Simulation summary

Task: estimate the r²SCAN+rVV10 result for tetragonal F6LiNbV (#102).
Answer: V/N 11.4 Å³ per atom

Q: What does r²SCAN+rVV10 give for Li2TcI6 (C2/m)?
A: The V/N is 33.1 Å³ per atom.

Task: estimate the r2SCAN meta-GGA result for MgV8O9 (C2/m).
Answer: net spin moment 0.00 μB/atom

Task: estimate the r2SCAN meta-GGA result for monoclinic Ir6MoW2Zn (#6) (no spin).
Answer: density ρ 19.21 g/cm3, cohesive energy per atom 6.79 eV per atom and DOS at EF 0.67 per eV per atom